r2SCAN+rVV10//rev-vdW-DF2 run on AlCl2I(ads) → AlCl2(ads) + I(ads) on Al/Cu-terminated θ-CuAl2(101) (remark: the same calculation in rev-vdW-DF2 missed its lab check) finished: activation barrier from the adsorbed reactant = 0.11 eV, energy of the transition state relative to the gas-phase reactant = -1.80 eV
RPBE//rev-vdW-DF2 run on reaction Ir(MeCp)(chd)* → Ir(cyclo[CH2CHCHCHCHCH])(MeCp)* + H* on Ir(211) precovered with 7.7 CO per nm², 1.82 nm² cell, chd: 1,3-cyclohexadiene (remark: an adsorbate's ring lies on the surface, and has nearly left its metal; the reactant is unbound in this method, so this means little) finished: activation barrier from the adsorbed reactant = 0.09 eV
r2SCAN+rVV10//rev-vdW-DF2 run on the reaction HCHO* → CH2* + O* on Ru(0001) precovered with 5.9 C2H5 per nm², 1.02 nm² cell (remark: the same calculation in rev-vdW-DF2 missed its lab check on clean surfaces' barriers) finished: activation barrier from the adsorbed reactant = 0.94 eV, energy of the transition state less that on the clean surface, both relative to the gas = 0.73 eV
rev-vdW-DF2 run on CH3OH(ads) → CH3(ads) + OH(ads) on Br-covered Mo(321), initial Br coverage 6.3 atoms nm⁻², slab cell with a surface area of 1.11 nm² (remark: this method missed its lab check on clean surfaces' barriers; a structure isn't fully relaxed; the layer rearranges into a higher form than its reference, and a lower one may exist; a lower path, on which other bonds change too, may exist) finished: activation barrier from the adsorbed reactant = 1.04 eV, reverse activation barrier from the separately adsorbed products = 2.49 eV, energy of the transition state less that on the clean surface, both relative to the gas = 0.52 eV
optB88-vdW//rev-vdW-DF2 run on SiH2I2* → SiH2I* + I* on Cl-precovered Co/Si-terminated CoSi(100) (8.5 Cl/nm²), slab cell with a surface area of 1.17 nm² (remark: the same calculation in rev-vdW-DF2 missed its lab check on clean surfaces' barriers; the surface itself rearranges; it may split as it lands; the saddle has no imaginary mode on a rigid slab; the layer rearranges into a higher form than its reference, and a lower one may exist; the barrier may be too low, as DFT didn't follow the whole path) finished: activation barrier from the adsorbed reactant = 2.64 eV
r2SCAN+rVV10//rev-vdW-DF2 run on the reaction AlH3* → AlH2* + H* on Al-terminated D023-ZrAl3(110) (remark: the same calculation in rev-vdW-DF2 missed its lab check) finished: activation barrier from the adsorbed reactant = 0.41 eV, energy of the transition state relative to the gas-phase reactant = -2.05 eV
rev-vdW-DF2 run on reaction Si2H6* → 2 SiH3* on Si-terminated CoSi2(111) precovered with 2.7 (Cp) per nm², slab cell with a surface area of 1.49 nm² (remark: this method missed its lab check on clean surfaces' barriers; the barrier may be far too high, as the path may not begin at the reactant's lowest pose; the layer rearranges into a higher form than its reference, and a lower one may exist; the search may have missed a lower arrangement of the layer) finished: activation barrier from the adsorbed reactant = 1.62 eV, reverse activation barrier from the separately adsorbed products = 2.49 eV, energy of the transition state relative to the gas-phase reactant = 1.25 eV
r2SCAN+rVV10//rev-vdW-DF2 run on the reaction Mo(C6H6)2* → Mo(C6H6)* + C6H6* on Mo/Si-terminated tetragonal MoSi2(110) (remark: the same calculation in rev-vdW-DF2 missed its lab check; DFT didn't follow the whole path) finished: activation barrier from the adsorbed reactant = 1.39 eV, energy of the transition state relative to the gas-phase reactant = 0.41 eV
r2SCAN+rVV10//rev-vdW-DF2 run on SiF* dissociation into F* and Si* on the Si-terminated HfSi (210) slab, axes labelled so that b < c < a (remark: the same calculation in rev-vdW-DF2 missed its lab check) finished: activation barrier from the adsorbed reactant = 0.19 eV
r2SCAN+rVV10//rev-vdW-DF2 run on the reaction Al(dmap)* → Al* + dmap* on Al-terminated NiAl(100), dmap: 1-dimethylamino-2-propoxide (remark: the same calculation in rev-vdW-DF2 missed its lab check; DFT didn't follow the whole path) finished: activation barrier from the adsorbed reactant = 1.31 eV
optB88-vdW//rev-vdW-DF2 run on reaction hfac* → CF2C(O)CHC(CF3)O* + F* on Al/Cu-terminated η2-CuAl(001) (axes b < c < a), hfac: hexafluoroacetylacetonate (remark: the same calculation in rev-vdW-DF2 missed its lab check; the top lies below the separated reactants or products) finished: activation barrier from the adsorbed reactant = -0.01 eV
r2SCAN+rVV10//rev-vdW-DF2 run on reaction SiH2Cl2* → SiH2Cl* + Cl* on Si-terminated MnP-type RhSi(011) (axes b < a < c) precovered with 4.4 CH2CHCH2 per nm², slab cell with a surface area of 1.58 nm² (remark: the same calculation in rev-vdW-DF2 missed its lab check on clean surfaces' barriers; the barrier may be too high, as the path starts above the reactants' lowest state; the layer rearranges into a higher form than its reference, and a lower one may exist) finished: activation barrier from the adsorbed reactant = 2.51 eV, energy of the transition state relative to the gas-phase reactant = 2.12 eV
optB88-vdW//rev-vdW-DF2 run on reaction Si2Cl6* → 2 SiCl3* on Si-terminated PtSi(011) (axes b < a < c) precovered with 15.8 Si per nm², slab cell with a surface area of 1.58 nm² (remark: the same calculation in rev-vdW-DF2 missed its lab check on clean surfaces' barriers; the search may have missed a lower arrangement of the layer; DFT didn't follow the whole path) finished: activation barrier from the adsorbed reactant = 0.67 eV, energy of the transition state relative to the gas-phase reactant = -0.09 eV
r2SCAN+rVV10//rev-vdW-DF2 run on bond scission of adsorbed HCHO that gives HCO* and H* on rhodium (100) (remark: the same calculation in rev-vdW-DF2 missed its lab check) finished: activation barrier from the adsorbed reactant = 0.08 eV, energy of the transition state relative to the gas-phase reactant = -1.77 eV
RPBE//rev-vdW-DF2 run on the reaction TaHCp2* → TaH(Cp)* + (Cp)* on N-terminated ε-TaN(10-11) (remark: an adsorbate's ring lies on the surface, and has nearly left its metal) finished: activation barrier from the adsorbed reactant = 0.41 eV
optB88-vdW//rev-vdW-DF2 run on reaction Ni(Me-amd)* → Ni* + Me-amd* on Si-terminated NiSi2(111) precovered with 5.2 CH3 per nm², 1.15 nm² cell, Me-amd: N,N'-dimethylacetamidinate (remark: the same calculation in rev-vdW-DF2 missed its lab check on clean surfaces' barriers; the barrier may be too high, as the path starts above the reactants' lowest state; the saddle has no imaginary mode on a rigid slab) finished: activation barrier from the adsorbed reactant = 1.41 eV, reverse activation barrier from the separately adsorbed products = 1.17 eV, energy of the transition state less that on the clean surface, both relative to the gas = 0.55 eV
optB88-vdW//rev-vdW-DF2 run on the reaction CH2C(CH2)N* → CH2CN* + CH2* on Hf/N-terminated HfN(100) (remark: the same calculation in rev-vdW-DF2 missed its lab check) finished: activation barrier from the adsorbed reactant = 1.41 eV
r2SCAN+rVV10//rev-vdW-DF2 run on SiHCl3* → SiHCl2* + Cl* on a NiSi(111) slab (Ni/Si-terminated) with a preadsorbed Cp coverage of 1.9 nm⁻², slab cell with a surface area of 1.54 nm² (remark: the same calculation in rev-vdW-DF2 missed its lab check on clean surfaces' barriers; the surface itself rearranges; the layer rearranges into a higher form than its reference, and a lower one may exist; a lower path, on which other bonds change too, may exist; the saddle is mainly another motion than the bond's breaking) finished: activation barrier from the adsorbed reactant = 0.99 eV, reverse activation barrier from the separately adsorbed products = 2.79 eV, energy of the transition state relative to the gas-phase reactant = 0.51 eV
rev-vdW-DF2 run on the reaction Ti(N(CH3)2)3(Cp)* → Ti(N(CH3)2)3* + (Cp)* on Si-terminated C54-TiSi2(111) precovered with 8.8 Cl per nm², 1.82 nm² cell (remark: this method missed its lab check on clean surfaces' barriers; the surface itself rearranges; the layer rearranges into a lower form than its reference; an adsorbed state may be short-lived; counts from the reactant's rearranged layer; may include a further rebuilding of the surface; a lower path may have been missed) finished: activation barrier from the adsorbed reactant = 1.74 eV
RPBE//rev-vdW-DF2 run on H loss from Ta(CH3)3Cl2* to give Ta(CH2)(CH3)2Cl2* and H* on the Si-terminated (10-12) facet of TaSi2 already carrying 7.9 Cl adatoms per nm², slab cell with a surface area of 1.53 nm² (remark: the surface itself rearranges; the layer rearranges into a lower form than its reference; counts from the reactant's rearranged layer; the top may be too high, as its layer is in a higher form than the reactant's; may include a further rebuilding of the surface; the reactant is unbound in this method, so this means little) finished: activation barrier from the adsorbed reactant = 3.18 eV
RPBE//rev-vdW-DF2 run on reaction Si(CH3)2(N(C(CH3)(NCH(CH3)2))(CH(CH3)2))* → Si(CH3)(N(C(CH3)(NCH(CH3)2))(CH(CH3)2))* + CH3* on Co(0001) finished: activation barrier from the adsorbed reactant = 1.36 eV
rev-vdW-DF2 run on CHC(a) → CH(a) + C(a), RuAl(110), Al/Ru termination (remark: this method missed its lab check) finished: activation barrier from the adsorbed reactant = 1.18 eV
rev-vdW-DF2 run on Si3H8(ads) → SiH3SiH2SiH2(ads) + H(ads) on WSi2(112) (tetragonal, Si termination, F precoverage 14.5 nm⁻²), slab cell with a surface area of 1.24 nm² (remark: this method missed its lab check on clean surfaces' barriers; the surface itself rearranges; the layer rearranges into a lower form than its reference; the layer has a lower arrangement that the search missed; counts from the reactant's rearranged layer; the top may be too high, as its layer is in a higher form than the reactant's; may include a further rebuilding of the surface) finished: activation barrier from the adsorbed reactant = 1.65 eV
r2SCAN+rVV10//rev-vdW-DF2 run on surface decomposition of AlHCl* to AlH* + Cl* on the Al termination of Ni2Al3(10-11) (remark: the same calculation in rev-vdW-DF2 missed its lab check) finished: activation barrier from the adsorbed reactant = 0.28 eV